Calculated properties

## tetragonal BaPt2Cu2 (I4/mmm, no. 139)
optPBE-vdW results
formation energy per atom: -0.4 eV atom⁻¹

## monoclinic PbSi3C3Sn (Pm, no. 6)
rSCAN results
remark: doubtful: it includes the strain energy of another functional's geometry
formation energy per atom: 0.5 eV atom⁻¹

## monoclinic MnRe2FeB4 (Pm, no. 6)
DFT-HSE06 results
remark: doubtful
formation energy per atom: -0.2 eV atom⁻¹

## trigonal GaWCN (P3m1, no. 156)
RPA@r2SCAN results
formation energy per atom: 0.2 eV atom⁻¹